Calculated properties

- Cu₂InScSe₃S [P1]: DFT (PBEsol) (remark: without LO-TO splitting) highest optical phonon frequency at Γ 346 cm⁻¹
- Hg3Zn5S5Se3 [P3m1]: DFT (r2SCAN) (remark: without LO-TO splitting) highest optical phonon frequency at Γ 331 cm⁻¹
- BaNiZnBr6 [P312]: WC (remark: without LO-TO splitting) highest optical phonon frequency at Γ 197 cm⁻¹
- WGaAl2 [I4/mmm]: DFT (PBEsol) lowest zone-centre optic mode frequency (negative when imaginary) 133.3 cm⁻¹
- LuMnNiGe₂ [I4̄m2]: AM05 (remark: doubtful: it includes the strain energy of another functional's geometry) alloy formation enthalpy from the I4/mmm parent compounds LuMn₂Ge₂ and LuNi₂Ge₂ 49.79 meV per atom
- ordered LiBeAs₀.₂₅P₀.₇₅ [Imm2]: PET-MAD-S 1.6 (machine-learned potential) bulk modulus B_0 61 GPa
- SiGe [P-3m1], +1.5% biaxial strain in the (0001) plane: GFN1-xTB (tight binding) energy difference ΔE with respect to the unstrained lattice 5.224 meV per atom, direction-averaged in-plane stress σ_ip (positive for tension) 2.377 GPa
- Ti₅Rh₃ [P4/mmm]: PBEsol+SOC DOS within ~0.2 eV of E_F 0.786 states/eV per atom
- Nb₂AuC [R3̄m]: optB88-vdW calculated energy gap 0.00 eV
- Fr₂TlInCl₆ [Fm3̄m]: hybrid DFT (HSE06) calculated lowest direct bandgap 4.295 eV, hole conductivity effective mass (directional harmonic mean) 0.666 m₀
- Ti2W3S4Se6 [P3m1]: TASK DOS within ~0.4 eV of E_F 0.369 states/eV per atom
- Mg3Cd3SeTe5 [P3m1]: DFT (PBEsol) θ_D from the mean sound velocity 170.3 K